Computed values

Calculations on an O atom (bonded to 1 In and 2 Ga; to 2 In and 1 Ga without the defect; 3.05 Å from the defect) at interstitial H (charge -1; as H on metal; nearest metals In at 1.8 Å, Zn at 2.1 Å, In at 2.8 Å, Ga at 3.1 Å and Zn at 3.3 Å) in amorphous phase of InGaZnO4 (270 K/ps quench) with LAK on r2SCAN geometries (remark: such values missed their lab check; a learned potential made the glass; usually not the lowest form at this charge; includes a lasting rearrangement of the glass) yield a nuclear quadrupole coupling constant C_Q of ¹⁷O of 4.77 MHz.